First-principles data

- cubic ordered Mg0.125Zn0.875Se in F-43m, Nb substitutional on Mg, ordered alloy: r²SCAN distance from the Nb atom to its nearest neighbour, Se (charge 0) 2.55 Å, displacement of the Nb atom from the lattice site (charge 0) 0.31 Å
- wurtzite cadmium(II) selenide in P6_3mc, Nb substitutional on Cd: HSE distance from the Nb atom to its nearest neighbour, Se (charge +3) 2.42 Å, displacement of the Nb atom from the lattice site (charge +3) 0.02 Å, distance from the Nb atom to its nearest neighbour, Se (charge +2) 2.48 Å, displacement of the Nb atom from the lattice site (charge +2) 0.02 Å
- cubic ordered Mg0.25Zn0.75Se in P-43m, Nb substitutional on Zn, ordered alloy: HSE distance from the Nb atom to its nearest neighbour, Se (charge 0) 2.60 Å, displacement of the Nb atom from the lattice site (charge 0) 0.06 Å